DFT results

With RPBE//rev-vdW-DF2, we obtain for the reaction CH2OH* → HCHO* + H* on Ru(0001) an activation energy from the adsorbed reactant of 0.76 eV.